Calculated properties

Mg-substituted cubic BN (F-43m) ([Mg] = 5.3×10²¹ cm⁻³, 6.25% of B sites), neutral dopants on a regular lattice, r2SCAN cell of the dopant-free crystal, SOC off | HSE06 on r2SCAN geometries (remark: not checked against measurements) | EF depth below EV (undoped host in the RBA, same hole density p) 0.521 eV | density of states at the Fermi energy for a rigid-band model of the pristine host with equal hole density 1.6e+22 per eV per cm³
ZnTe (F-43m) at a substitutional As doping level of 5.6×10²⁰ cm⁻³ (Te-site dopant fraction x = 3.12%), periodic doping, neutral charge state, lattice vectors held at pristine r2SCAN+rVV10 values, SOC off | TASK on r2SCAN geometries (remark: not checked against measurements) | E_VBM − EF of the pure host at equal hole concentration with a homogeneous compensating background charge 0.164 eV
AlSb (F-43m) at a substitutional Zn doping level of 5.4×10²⁰ cm⁻³ (Al-site dopant fraction x = 3.12%), periodic doping, neutral charge state, lattice vectors held at pristine r2SCAN+rVV10 values, SOC off | LAK on r2SCAN geometries (remark: not checked against measurements) | EF depth below EV (undoped host in the RBA, same hole density p) 0.180 eV | density of states at the Fermi energy for a rigid-band model of the pristine host with equal hole density 4.5e+21 per eV per cm³
InSb (F-43m) at a substitutional Mg doping level of 9.0×10²⁰ cm⁻³ (In-site dopant fraction x = 6.25%), periodic doping, neutral charge state, lattice vectors held at pristine r2SCAN+rVV10 values, SOC off | HSE06 on r2SCAN geometries (remark: not checked against measurements) | E_VBM − EF of the pure host at equal hole concentration with a homogeneous compensating background charge 0.316 eV